Calculated properties

Ga4BAs5 [I-4m2] | DFT (PBEsol) | reciprocal of the direction-averaged inverse hole effective mass: 0.103 mₑ | polycrystalline shear modulus in the Voigt-Reuss-Hill approximation: 49.32 GPa | E_Hill: 122.3 GPa | elastic stiffness c11: 149.7 GPa | elastic stiffness c12: 28.36 GPa
cubic perovskite CsHgF3 [Pm-3m], -3.6% biaxial strain in the (111) plane, other dimensions held | DFT (r2SCAN) (remark: doubtful) | reciprocal of the direction-averaged inverse hole effective mass: 0.817 mₑ
ZrGeO4 [I4_1md] | DFT (r2SCAN) | reciprocal of the direction-averaged inverse hole effective mass: 1.757 mₑ
MgCd3Se2Te2 [Amm2] | DFT (r2SCAN) | reciprocal of the direction-averaged inverse hole effective mass: 0.289 mₑ